DFT results

formula  case  method  remark  result
hydrogen-covered Si(001) with a (2×1) reconstruction  reaction GeH3(g) + H* → GeH4(g) (abstraction by a radical) at a surface Si atom, simulation cell of area 2.36 nm²  r2SCAN+rVV10  not checked against measurements  E(pre-reaction complex) − E(surface) − E(gas-phase reactant) -0.23 eV; reaction energy from separated reactants to separated products -0.24 eV; relative energy of the adsorbed product state before desorption (separated reactants = 0) -0.39 eV; gaseous product desorption energy 0.16 eV
F-terminated α-quartz SiO2(0001) (9.7 F/nm²)  etch step (*O)2SiF2 + FNO(g) → (*O)SiF3 + *ONO (FNO breaking the Si-O back bond), in-plane cell area of 1.44 nm²  HSE06-D3(BJ)//r2SCAN+rVV10 with a CCSD(T) cluster correction  not checked against measurements  E_ads = E(surface + reactant) − E(surface) − E(reactant) -0.15 eV; relative energy of the product (separated reactants = 0) 0.30 eV
H-passivated Ge(111)  reaction Si3H8(g) + H* → SiH3* + Si2H6(g) (exchange with a surface group; the two bonds swap partners) at a surface Ge atom, surface supercell of 1.25 nm²  HSE06-D3(BJ)//r2SCAN+rVV10  not checked against measurements  adsorption energy before reaction, E(adsorbed) − E(separated) -0.50 eV; reaction energy from separated reactants to separated products -0.43 eV; energy change from separated reactants to products still adsorbed on the surface -0.80 eV; product desorption energy 0.37 eV
Si(001)-2x1:H containing one Ge atom in the subsurface position right below the reaction site  reaction Si3H8(g) + H* → SiH3* + Si2H6(g) (exchange with a surface group; the molecule's Si atom gives one of its own H atoms to the leaving group, and takes the surface's) at a surface Si atom, surface supercell of 2.36 nm²  r2SCAN+rVV10  not checked against measurements  adsorption energy before reaction, E(adsorbed) − E(separated) -0.43 eV; reaction energy from separated reactants to separated products -0.23 eV; energy change from separated reactants to products still adsorbed on the surface -0.52 eV; product desorption energy 0.30 eV
amorphous Si3N4 functionalized with NH2 (4.3/nm²) and NH (4.3/nm²)  etch step (*N)2SiF2 + HCl(g) → (*N)SiClF2 + *NH (HCl breaking the Si-N back bond; once the site has reacted with 1 HF), Si site with initial bond lengths Si-F 1.59, 1.61 Å and Si-N 1.73, 1.75 Å, breaking the 1.73 Å bond, 1.16 nm² cell  RPBE//r2SCAN+rVV10  not checked against measurements; one patch of a glass that a learned potential made; one site of one small amorphous model; the surface is metastable, as it has a lower form  E_ads = E(surface + reactant) − E(surface) − E(reactant) 0.13 eV
bare a-HfO2  etch step PF3(g) → F (on 1 Hf) + PF2 (on 1 O) (PF3 breaking its P-F bond), cell area 1.19 nm²  rev-vdW-DF2//r2SCAN+rVV10  not checked against measurements; one patch of a glass that a learned potential made  E_ads of the reactant prior to reaction (more negative = stronger binding) -0.69 eV; energy of reaction, separated reactants to product -1.85 eV
stepped 4H-SiC(0001) surface with bilayer steps, H-terminated except at the reaction site  reaction H(g) + CH3* → CH2* + H2(g) (abstraction by a radical) at a surface C atom at a step's edge, H on an adjacent C, 2.62 nm² surface cell  HSE06-D3(BJ)//r2SCAN+rVV10  not checked against measurements  adsorption energy before reaction, E(adsorbed) − E(separated) -0.01 eV; reaction energy from separated reactants to separated products -0.32 eV; energy change from separated reactants to products still adsorbed on the surface -0.36 eV; product desorption energy 0.05 eV